With HSE06 hybrid DFT, we obtain for the Pt interstitial in alpha-Al₂O₃ in R3̄c, No. 167 (lowest-energy configuration for each charge state) (remark: not checked against measurements) a relaxation volume (charge 0) of 24.7 Å³, a slope of the formation energy with tensile biaxial strain in the (001) plane (charge 0) of -498 meV/%, a slope of the formation energy with tensile strain under uniaxial stress along [100] (charge 0, minimum over orientations) of -190 meV/% and a slope of the formation energy with tensile strain under uniaxial stress along [100] (charge 0, maximum over orientations) of -165 meV/%.
With B2GP-PLYP-D3(BJ)//ωB97X-D3(BJ), we obtain for the gas-phase dissociative electron attachment e⁻ + Al(CH2Ph)Cl2 → Al(CH2Ph)Cl⁻ + Cl (remark: not checked against measurements) a thermochemical threshold energy at 0 K of 3.24 eV.